Simulation summary

1. La₃Ti/Al₂O₃ interface: r²SCAN (remark: a learned potential made the glass) vacuum work function of the separated metal slab 2.688 eV
2. a-SiO₂/mostly crystalline HfO₂ interface with a layer of Hg oxide at a coverage of 3.6×10¹⁴ cations/cm²: r²SCAN with HSE06's opening (remark: a learned potential made the glass; this method failed its lab check) theoretical slab E_g 3.200 eV
3. trigonal Mg₃Nb₆O₁₁ (011̄2) covered by tetragonal CdZnTe₂ (001) [zincblende (100)]: r²SCAN+rVV10 work of interfacial separation 1.05 J/m², shortest nearest-neighbour distance across the interface 1.96 Å, interface dipole barrier 0.95 eV
4. WC-type MoP (101̄1) covered by orthorhombic W₂C (101): r²SCAN+rVV10 work of interfacial separation 4.16 J/m², shortest nearest-neighbour distance across the interface 2.18 Å, contact potential difference 0.12 eV
5. GaN/Al₀.₈Nd₀.₂O₁.₅ interface: r²SCAN with hybrid band edges (remark: a learned potential made the glass; 4f levels left out) valence band offset (VBO, barrier for holes) 1.444 eV
6. cubic AlP (100) on cubic GaP (100), fit 2: HSE06 (remark: this method missed its lab check) conduction band step from GaP to AlP -0.56 eV
7. As substituting for Si at the SiO₂/4H-SiC(0001) interface, 1.74×10¹⁴ per cm²: HSE06 (remark: includes band bending; an idealized interface; this method failed its lab check) dopant-induced potential step at the SiO₂/SiC interface (positive when SiO₂ bands rise relative to SiC) -0.78 eV
8. Pnma CoB(001) on Fm-3m TiC(100): r²SCAN+rVV10 work of interfacial separation 3.57 J/m², shortest nearest-neighbour distance across the interface 1.77 Å, contact potential difference 0.37 eV